Simulation summary

## Al2 B6 Lu1 (Immm)
PBE results
G: 115 GPa
Young's modulus E: 284 GPa

## Ni1 Sc1 Sn1 (P6$_{3}$mc)
r²SCAN results
G: 45 GPa
Young's modulus E: 118 GPa

## Br3 Cu2 Rb1 (Cmcm)
r²SCAN+rVV10 results
G: 9 GPa
Young's modulus E: 23 GPa

## antiperovskite Sc3InN (Pm-3m)
PBE results
G: 82 GPa
Young's modulus E: 195 GPa

## Ga1 Ni9 (P-1)
PBE results
G: 83 GPa
Young's modulus E: 218 GPa

## Nb1 Sb1 (P6$_{3}$/mmc)
PBE results
G: 64 GPa
Young's modulus E: 164 GPa

## Ga1 Pd3 (I4/mmm)
PBE results
G: 28 GPa
Young's modulus E: 80 GPa

## lanthanum vanadate (I4$_{1}$/a), no spin
r²SCAN results
G: 48 GPa
Young's modulus E: 129 GPa

## ThCl2F2 (I41/amd)
r²SCAN results
G: 29 GPa
Young's modulus E: 77 GPa

## Hf3Ge2 (P4/mbm)
r²SCAN results
G: 93 GPa
Young's modulus E: 229 GPa

## Ag1 Au1 Hg1 S2 (P2$_{1}$), no spin
r²SCAN results
G: 13 GPa
Young's modulus E: 37 GPa

## thallium magnesium chloride (Pm-3m)
r²SCAN+rVV10 results
G: 23.2 GPa
Young's modulus E: 59 GPa

## Be1 O6 Si1 Tm2 (P2$_{1}$/c)
PBE results
G: 91 GPa
Young's modulus E: 235 GPa

## Cs2SrMgBi2 (P21/m)
r²SCAN+rVV10 results
G: 8 GPa
Young's modulus E: 21 GPa

## MgIn3 (Pmmn)
PBE results
G: 4 GPa
Young's modulus E: 11 GPa

## zircon-type ScPO4 (I41/amd)
PBE results
G: 77 GPa
Young's modulus E: 196 GPa

## Co2CrO6 (P-31m)
r²SCAN+rVV10 results
G: 29 GPa
Young's modulus E: 78 GPa

## vanadium(III) oxyhydroxide (P2$_{1}$2$_{1}$2$_{1}$)
r²SCAN+rVV10 results
G: 94 GPa
Young's modulus E: 237 GPa

## brannerite-type magnesium metavanadate (C2/m)
r²SCAN results
G: 39 GPa
Young's modulus E: 96 GPa

## NaPbLaO4 (Pmc21)
r²SCAN results
G: 38 GPa
Young's modulus E: 101 GPa

## Al2 Ge2 Y1 (P-3m1)
r²SCAN results
G: 41 GPa
Young's modulus E: 104 GPa

## Eu1 La1 N4 Zr2 (R-3m)
r²SCAN results
G: 124 GPa
Young's modulus E: 302 GPa

## Gd2 Mg1 O6 Si1 (P2$_{1}$/c)
r²SCAN results
G: 109 GPa
Young's modulus E: 273 GPa

## silver orthoborate (R-3c)
r²SCAN+rVV10 results
G: 11 GPa
Young's modulus E: 32 GPa